DFT results

| Formula | Space group | Case | Theory | Remark | Result |
|---|---|---|---|---|---|
| Ba2TeH2 | I4/mmm | (101) surface, 12.4 Å film | r2SCAN meta-GGA | - | CBM depth below vacuum 0.67 eV |
| Cs$_{2}$N$_{3}$Br | P4/mbm | - | r2SCAN meta-GGA | - | m$_{e}$* 0.71 mₑ |
| RbNaSe | P4/nmm | (100) surface, 4.8 Å film | DFT (PBEsol) | - | calculated lowest direct bandgap 1.490 eV |
| KN$_{3}$ (potassium azide) | R-3m | (11-20) surface plane, 8.3 Å thick layer | SCAN+rVV10 | - | CBM depth below vacuum 0.75 eV |
| InTaO3 | C2/m | (010) surface, 8.3 Å film | HISS | - | calculated E$_{gap}$ 2.36 eV |
| Cs$_{5}$CuO$_{2}$Te | P4/mmm | - | DD-r2SCANH | - | calculated width of the largest electronic gap close to E$_{F}$ 3.097 eV; calculated energy of the lowest unoccupied state relative to the highest occupied state 3.097 eV |
| Heusler ZrRu$_{2}$Sn | - | neutral Ru$_\text{Sn}$, supercell of 32 atoms | DFT (PBEsol) | doubtful: the average over energy may be far from the value at the Fermi level itself, and can even change the other way | density of states within about 0.4 eV of the Fermi energy 0.410 states/eV per atom |
| zinc-blende SiGe | F-43m | Na substituting for Si, 1 in 27 | DFT (PBEsol) | doubtful | total magnetization of the cell 0.245 Bohr magnetons; maximum local spin moment 0.034 Bohr magnetons |
| Cu$_{2}$FeSiSe$_{4}$ | Fmm2 | Al$_\text{Si}$, 1/4 substitution | DFT (PBEsol) | - | calculated energy of the lowest unoccupied state relative to the highest occupied state 0.000 eV |
| Al$_{3}$BN$_{2}$P$_{2}$ | P3m1 | neutral V$_\text{P}$ (3-fold site), supercell of 32 atoms | HSE06 hybrid DFT | - | density of states within about 0.4 eV of the Fermi energy 0.092 states/eV per atom |
| YSc4InN6 | P3m1 | neutral In-on-Sc antisite (site 1 of 4), 36-atom cell, from the pure elements | PET-OMat-S (machine-learned potential) | - | formation energy E$_{f}$ 4.54 eV |
| Co$_{3}$CuAl$_{2}$ | P3m1 | - | DFT (PBEsol) | - | density of states within about 0.2 eV of the Fermi energy 0.994 states/eV per atom; spin polarization near the Fermi level -42.60 %; Voigt–Reuss–Hill shear modulus 71.01 GPa; aggregate Young's modulus Y (VRH) 184.2 GPa; elastic stiffness constant C$_{11}$ 276.0 GPa; elastic stiffness constant C$_{12}$ 126.7 GPa |
| Mn$_{5}$Fe$_{3}$Co$_{4}$Sn$_{2}$Si$_{2}$ | I-42m | - | r2SCAN meta-GGA | - | net spin moment 1.70 Bohr magnetons per atom |
| In$_{4}$NP$_{3}$ | P3m1 | (11-20) surface plane, 10.0 Å thick layer | HISS | - | calculated E$_{gap}$ 1.56 eV |
| MgGd$_{3}$AlS$_{7}$ | P6$_{3}$ | neutral S$_\text{i}$, supercell of 24 atoms | DFT (PBEsol) | - | total magnetization of the cell 42 Bohr magnetons; maximum local spin moment 6.926 Bohr magnetons |
| Fe<sub>4</sub>Mn<sub>8</sub>Y | I4/mmm | neutral Fe-on-Mn antisite (14-fold site), 26-atom supercell | r2SCAN meta-GGA | - | density of states within about 0.4 eV of the Fermi energy 0.968 states/eV per atom; spin polarization near the Fermi level -46.96 %; total magnetization of the cell 74.16 Bohr magnetons; maximum local spin moment 3.775 Bohr magnetons |
| Mn$_{5}$Fe | P-6m2 | - | MGGAC | - | density of states within about 0.4 eV of the Fermi energy 1.063 states/eV per atom |
| Rh$_{7}$In | Fm-3m | neutral V$_\text{In}$, 32-atom simulation cell, In-rich chemical potentials | HSE06 hybrid DFT | doubtful: it includes the strain energy of another functional's geometry | formation energy E$_{f}$ 3.22 eV |
| MgAl$_{2}$Se$_{4}$ | I-4 | neutral Al$_\text{Mg}$, 56-atom supercell, elemental reference states | DFT (PBEsol) | doubtful | formation energy E$_{f}$ 2.22 eV |
| GeSi$_{9}$C$_{2}$ | Pmm2 | - | DFT (PBEsol) | - | density of states within about 0.4 eV of the Fermi energy 0.073 states/eV per atom |
| IrNi$_{2}$Ge | P4/mmm | Ru$_\text{Ir}$, 1/8 substitution | r2SCAN meta-GGA | - | density of states within about 0.4 eV of the Fermi energy 0.825 states/eV per atom |
| CaV$_{2}$O$_{5}$ | Pmmn | - | B3LYP | not the ground state; doubtful | calculated width of the largest electronic gap close to E$_{F}$ 3.253 eV |
| Mg$_{2}$C$_{3}$ (magnesium sesquicarbide) | C2/m | (100) surface plane, 4.7 Å thick layer | N12-SX | - | ionization potential (IP) 4.52 eV |
| Zn$_{3}$Sb$_{2}$ (trizinc diantimonide) | P-1 | - | PET-OMat-S (machine-learned potential) | - | V/N 26.3 Å³/atom |
| V$_{3}$WAl$_{2}$C$_{2}$ | P3m1 | Mo$_\text{V}$ (site 3 of 3), 1/12 substitution | r2SCAN meta-GGA | - | a-axis lattice constant 2.928 Å; lattice constant c 13.23 Å; ⟨d$_{NN}$⟩ (dopant site, 3-fold coordination) 2.096 Å; atomic volume change ΔΩ/Ω$_{0}$ 0.803 % |
| Y7CoI12 | R-3 | - | MACE-MPA-0 (machine-learned potential) | - | formation enthalpy -1.38 eV/atom |
| InGa4As5 | I-4m2 | (100) surface, 8.1 Å film | DFT (PBEsol) | - | surface energy γ 0.64 J/m² |
| PbC$_{2}$N$_{2}$S$_{2}$ | C2/c | neutral N$_\text{S}$, supercell of 28 atoms | r2SCAN meta-GGA | - | total magnetization of the cell 1 Bohr magnetons; maximum local spin moment 0.275 Bohr magnetons |
| CuNi$_{5}$Ag$_{6}$Al$_{4}$ | Fmm2 | - | EAM (force field) | - | V/N 15.2 Å³/atom |
| TbNiAl$_{2}$ | Cmcm | (001) surface plane, 6.8 Å thick layer | DFT (PBEsol) | - | density of states within about 0.2 eV of the Fermi energy 2.393 states/eV per atom; spin polarization near the Fermi level -63.00 %; maximum local spin moment 5.818 Bohr magnetons |
| Mg2ScZn | P4mm | neutral Mg-on-Zn antisite, 32-atom cell | HSE06 hybrid DFT | - | density of states within about 0.4 eV of the Fermi energy 0.477 states/eV per atom |
| Co$_{2}$NiAl | I-4m2 | (100) surface plane, 9.1 Å thick layer | DFT-LDA | - | density of states within about 0.2 eV of the Fermi energy 1.166 states/eV per atom; spin polarization near the Fermi level -54.60 %; maximum local spin moment 1.641 Bohr magnetons |